DFT results

Mg on Ga's site with added H near the interface of amorphous SiO2 on amorphous InGaZnO4, 2.7 Å into the amorphous InGaZnO4 from interface 1; DFT (r2SCAN) (remark: one site in one model; a metastable level in HSE06; the glass itself may hold the carrier; involves a charge at which the stack's own anions bond to each other; the same calculation in HSE06 missed its lab check); transition level above valence band of amorphous InGaZnO4 (+2/+1): 0.04 eV